Computed values

With DFT (r2SCAN), we obtain for a (011̄2)-oriented surface of ReTi₃Sc₄N₈ in R3̄m an E_surf of 1.39 J/m2.
With DFT (r2SCAN), we obtain for a (011)-oriented surface of AlCuLi in Imma an E_surf of 1.17 J/m2.
With r2SCAN+U+rVV10, we obtain for a (110)-oriented surface of ReMoTlO₇ in Cmc2₁ (remark: perhaps lowered by a distortion) an E_surf of 0.52 J/m2.
With DFT (r2SCAN), we obtain for a (0001)-oriented surface of Cu₄LaCa in P6/mmm an E_surf of 0.89 J/m2.
Calculations on a (101̄3)-oriented surface of ordered In₀.₅Al₁.₅Te₃ in P3₂ with r2SCAN+rVV10 (remark: perhaps lowered by a distortion) yield an E_surf of 0.58 J/m2.
Calculations on a (110)-oriented surface of ordered In₀.₂₅Al₀.₇₅Sb in P4̄3m with r2SCAN+rVV10 yield an E_surf of 0.70 J/m2.
Calculations on the (112) surface of Fe3Ga2 in I4/mmm with DFT (r2SCAN) yield an E_surf of 1.55 J/m2.
Calculations on the (110) surface of TlCu3Al4O12 in Im-3 with DFT (r2SCAN) (remark: may be polar) yield an E_surf of 1.47 J/m2.
With r2SCAN+rVV10, we obtain for the (011) surface of Li4CdTe3 in C2221 an E_surf of 0.41 J/m2.
With r2SCAN+rVV10, we obtain for a (331̄)-oriented surface of Mg₃Se₂S in Cc an E_surf of 0.68 J/m2.
Calculations on a (001)-oriented surface of Hf₃Sc₂N₆ in C2/m with r2SCAN+rVV10 yield an E_surf of 0.69 J/m2.
Calculations on a (101̄)-oriented surface of Cd₂B₂O₅ in P1̄ with DFT (r2SCAN) yield an E_surf of 0.61 J/m2.
With DFT (r2SCAN), we obtain for a (010)-oriented surface of SnCa₂SrTe₄ in Cm an E_surf of 0.41 J/m2.
Calculations on a (100)-oriented surface of TiPb₄O₆ in Cc with DFT (r2SCAN) (remark: perhaps lowered by a distortion) yield an E_surf of 0.25 J/m2.
With DFT (r2SCAN), we obtain for a (221)-oriented surface of ZnNi₂Ge₃ in C222₁ (without spin polarization) an E_surf of 1.24 J/m2.
With DFT (r2SCAN), we obtain for a (101̄)-oriented surface of Cr₄Ni₃O₉ in C2/c an E_surf of 1.67 J/m2.